Simulation summary

| Formula | Symmetry | Method | ν of the strongest IR band [1/cm] | Band strength A of the most intense IR absorption [km/mol] | Total IR intensity [km/mol] | Maximum polar LO phonon wavenumber [1/cm] |
|---|---|---|---|---|---|---|
| AgZn3C4O12 | C2, no. 5 | r2SCAN and HSE06 | 1370 | 3719 | 18502 | 1566 |
| Ni9O10 | P-1 | r2SCAN+U and HSE06 | 354 | 2091 | 10284 | 626 |
| Al2SrTeO6 | C2/c, no. 15 | r2SCAN | 723 | 1725 | 7160 | 893 |
| SrSiAs2 | I-42d, no. 122 | r2SCAN+rVV10 and r2SCAN | 407 | 497 | 1305 | 429 |
| MnMg2O4 | Cmmm, no. 65 | r2SCAN+U and HSE06 | 412 | 2320 | 4771 | 737 |
| AgSbSO2F6 | P21/c, no. 14 | r2SCAN | 1313 | 391 | 2107 | 1331 |
| BiZnSr2N | P21/m, no. 11 | r2SCAN+rVV10 and r2SCAN | 596 | 1562 | 3618 | 656 |
| PbTi2O5 | Pmmn | r2SCAN | 488 | 2063 | 9304 | 950 |
| Au2SrGeSe4 | I222, no. 23 | r2SCAN+rVV10 and r2SCAN | 258 | 223 | 922 | 279 |
| ZrAg4S4 | I-42m, no. 121 | r2SCAN | 374 | 817 | 1504 | 394 |
| Ba4Zr3O10 | I4/mmm | r2SCAN | 500 | 4369 | 21104 | 685 |
| NaAgMoO4 | Pnma | r2SCAN | 809 | 1180 | 3331 | 904 |
| molybdenum dinitride | P-6m2, no. 187 | r2SCAN | 761 | 21.1 | 21.7 | 763 |
| VInSbO6 | C2/c, no. 15 | r2SCAN+U and HSE06 | 471 | 1467 | 9062 | 777 |
| rhombohedral cesium germanium iodide | - | r2SCAN+rVV10 and r2SCAN | 111 | 819 | 1192 | 169 |
| Rh3CuCa2O8 | Cm, no. 8 | PBEsol+U | 581 | 1553 | 7860 | 640 |
| iron dititanate | Cmcm, no. 63 | r2SCAN+U and HSE06 | 384 | 2708 | 11682 | 860 |
| VZnO3 | Cmcm, no. 63 | PBEsol+U | 502 | 1159 | 3457 | 1049 |
| MgP2 | P43212, no. 96 | r2SCAN | 286 | 153 | 630 | 466 |
| TlCrMo2O8 | Pnma | r2SCAN+U and HSE06 | 770 | 3055 | 10856 | 1007 |
| NiFe2P2O8 | P21/c, no. 14 | r2SCAN+U and HSE06 | 1043 | 1843 | 8161 | 1155 |
| Bi4AgF13 | I-4, no. 82 | r2SCAN | 93 | 1252 | 6550 | 458 |
| rubidium difluoroiodate | Pca21, no. 29 | r2SCAN | 796 | 401 | 1781 | 858 |
| Be3Mn4Si3O12Se | P-43n | r2SCAN+U and HSE06 | 912 | 4378 | 16104 | 1021 |